Pb5CdS3Se3 [Pmm2, orthorhombic], Cl at the S position (Cl_S) (site 1 of 3), 1 in 6; HSE06 (remark: doubtful: it includes the strain energy of another functional's geometry); substitution energy 0.02 eV
ScZr9In2 [P4/mmm, tetragonal], Mg at the In position (Mg_In), 1 in 8; PET-OMat-S (machine-learned potential); substitution energy 1.02 eV
RuRhPt2Al4 [P4mm, tetragonal], Mn at the Ru position (Mn_Ru), 1 in 4; PET-OMat-S (machine-learned potential); substitution energy 1.27 eV
Sc8GeAs5 [I-4, tetragonal], Lu at the Sc position (Lu_Sc) (site 2 of 2), 1 in 16; r2SCAN; substitution energy 0.14 eV
In6NP3As2 [Pm], Ge substituting for In (site 2 of 6), 1 in 12; SCAN+rVV10 (remark: doubtful: it includes the strain energy of another functional's geometry); substitution energy 0.54 eV
D019 MoCo3 [P63/mmc, hexagonal], Ir at the Mo position (Ir_Mo), 1 in 6; PBEsol; substitution energy 0.87 eV
Ca2MnNi3As4 [C222], P substituting for As (site 1 of 3), 1 in 12; MACE-MPA-0 (machine-learned potential); substitution energy -0.33 eV
CuAl2-type AgIn2, Mo at the In position (Mo_In), 1 in 16; MS0 (remark: doubtful: it includes the strain energy of another functional's geometry); substitution energy 2.72 eV